DFT results

hexagonal niobium diselenide in P6₃/mmc, no. 194
functional: optPBE-vdW
DOS near EF (about ±0.4 eV): 0.642 states/eV per atom

tetragonal TiNb₂Mo₃ in P4/mmm, no. 123
functional: WC
DOS near EF (about ±0.4 eV): 1.052 states/eV per atom

monoclinic Nb₃WMo₆ in P2₁/m, no. 11
functional: optB88-vdW
DOS near EF (about ±0.4 eV): 0.541 states/eV per atom

rhombohedral SrCuAl₂ in R-3m, no. 166
functional: PBEsol
DOS near EF (about ±0.4 eV): 0.585 states/eV per atom

orthorhombic Ti₁₂InSn₃ in Pmmm, no. 47, neutral Ti monovacancy (V_{Ti}) (site 3 of 5), 32-atom host supercell
functional: HSE06
DOS near EF (about ±0.4 eV): 1.021 states/eV per atom

tetragonal ReGa₃ in P4₂/mnm, no. 136
functional: r2SCAN
DOS near EF (about ±0.4 eV): 0.477 states/eV per atom

cubic AuSnSb in P2₁3, no. 198
functional: PBEsol
DOS near EF (about ±0.4 eV): 0.371 states/eV per atom

triclinic SrAu₁₀Zn₂ in P-1, no. 2, neutral Au monovacancy (V_{Au}) (site 3 of 6), 26-atom host supercell
functional: BEEF-vdW
DOS near EF (about ±0.4 eV): 0.298 states/eV per atom

tetragonal Ti₂AgAl₅ in P4/mmm, no. 123, Hg substituting for Al (Hg_{Al}) (next to 8 Al and 4 Ti), on 1 of 20 sublattice sites
functional: r2SCAN
DOS near EF (about ±0.4 eV): 0.392 states/eV per atom

Ba3GaO5 in I4/mcm, neutral O vacancy (6-fold site), 36-atom cell
functional: PBEsol
DOS near EF (about ±0.4 eV): 0.651 states/eV per atom

Y6SiAs2Se3 in C2/m, neutral Se vacancy (site 2 of 2), 36-atom cell
functional: HISS
DOS near EF (about ±0.4 eV): 0.257 states/eV per atom

trigonal NiAgCu₂Al₆ in P3m1, no. 156, Mn substituting for Ni (Mn_{Ni}), on 1 of 4 sublattice sites
functional: HSE06
DOS near EF (about ±0.4 eV): 0.177 states/eV per atom

tetragonal WPd₂Ag in P4/mmm, no. 123, neutral Ag-on-Pd antisite defect (Ag_{Pd}), 32-atom host supercell
functional: HSE06
DOS near EF (about ±0.4 eV): 0.417 states/eV per atom

A15 V₃Pd, Pt substituting for vanadium (Pt_{V}), on 1 of 24 sublattice sites
functional: SCAN+rVV10
DOS near EF (about ±0.4 eV): 1.153 states/eV per atom

orthorhombic Hf₂Ta₂TeSe in Imma, no. 74
functional: r2SCAN+D3(BJ)
DOS near EF (about ±0.4 eV): 0.553 states/eV per atom
excess enthalpy over a mechanical mixture of P4/nmm HfTaSe and P4/nmm HfTaTe: 3.821 meV per atom

monoclinic La₂RhPdGe₄ in Pm, no. 6, neutral La monovacancy (V_{La}) (next to 10 Ge, 4 Pd and 1 Rh), 32-atom host supercell
functional: HISS
DOS near EF (about ±0.4 eV): 0.371 states/eV per atom

Fe3Co2Pt3Ni4 in Pm
functional: PBEsol
DOS near EF (about ±0.4 eV): 0.859 states/eV per atom
spin polarisation in the vicinity of the Fermi level: -43.65 %
largest local spin magnetic moment μ_spin: 2.916 μB

Ag8P in I4/mmm
functional: LDA
DOS near EF (about ±0.4 eV): 0.298 states/eV per atom

BaAu3Si in I4mm, neutral Au vacancy (9-fold site), 25-atom cell
functional: HSE06
DOS near EF (about ±0.4 eV): 0.310 states/eV per atom

La2Ir2ZnPd in C2/m
functional: LDA
DOS near EF (about ±0.4 eV): 0.485 states/eV per atom

triclinic Sc₃Ir₆Al₂Ga₁₉ in P1, no. 1, middle impurity pair
functional: PBEsol
DOS near EF (about ±0.4 eV): 0.420 states/eV per atom

trigonal Nb₆InS₈ in P3, no. 143
functional: HSEsol
DOS near EF (about ±0.4 eV): 0.178 states/eV per atom

monoclinic Mn₂Au₄Pd₃ in C2/m, no. 12
functional: HSE06
remark: not the ground state
DOS near EF (about ±0.4 eV): 0.285 states/eV per atom
spin polarisation in the vicinity of the Fermi level: -10.90 %
largest local spin magnetic moment μ_spin: 4.543 μB

tetragonal Ba₂PdAu₃Ga₄ in P-4m2, no. 115, neutral Ga monovacancy (V_{Ga}) (site 1 of 3), 30-atom host supercell
functional: r2SCAN+SOC
DOS near EF (about ±0.4 eV): 0.521 states/eV per atom